Computed values

transition-state theory on r2SCAN+rVV10 gives the reaction Mo(NtBu)2(NMe2)2 → Mo(NtBu)(NMe2)2* + NtBu* (Mo(NtBu)2(NMe2)2 = bis(tert-butylimido)bis(dimethylamido)molybdenum) at a full inhibitor layer of butanal (bound by butanal → C4H7O* + ½ H2; 5.9 per nm²), less one molecule per cell, on bare Mo(110) (1.54 nm² cell, gas at 10 Pa) (remark: not checked against measurements; a structure isn't fully relaxed; a surface atom is drawn up, over an unknown barrier; from a constrained structure, not a true saddle; its electronic state is in doubt; with estimated vibrations) a log10 A (s⁻¹), reaction from the adsorbed state, 250 °C of 9.5 and a base-10 logarithm of the unimolecular rate constant from the adsorbed state in s⁻¹ at 250 °C of -52.7. r2SCAN-D4//ωB97X-D3(BJ) gives gaseous CHF2I (name: difluoroiodomethane) an adiabatic ionization energy of 9.75 eV. optB88-vdW//rev-vdW-DF2 predicts that the reaction Hhfac* → hfac* + H* on Cu(111) (Hhfac: hexafluoroacetylacetone (enol), hfac: hexafluoroacetylacetonate) (remark: the same calculation in rev-vdW-DF2 missed its lab check) has a reaction barrier measured from the adsorbed reactant of 0.81 eV and a transition-state energy relative to the gas-phase reactant of 0.15 eV. PBEsol on HSE06 geometries predicts that Cl on O's site next to a vacancy of O in monoclinic ZrO2 (space group P21/c) (charge -2, spin 1/2, on the O site with 4 Zr at a mean 2.21 Å and the O site with 3 Zr at a mean 2.09 Å, about C1 symmetry, nucleus: Zr with 7 O at 2.05 to 2.40 Å, 5.65 Å from the atom with the most spin) (remark: hardly checked against measurements for such a metal; the orbital term is left out, and may be large; the isotropic part lacks core polarization) has a Zr-91 spin-dipolar hyperfine constant A_dip (A∥ = A_iso + 2A_dip) of 0.36 MHz.